bare Ru(0001) slab, surface Ru atom (bonded to 9 Ru, and to F of the adsorbate; level with the adsorbate-free surface's top heavy atom) beside intact adsorbed CH3F, surface coverage 0.99 nm⁻²
functional: r2SCAN+rVV10
shortest Ru–Ru bond length: 2.59 angstrom
maximum bond distance r_max(Ru–Ru): 2.72 angstrom
Ru–F(ads) bond length: 2.39 angstrom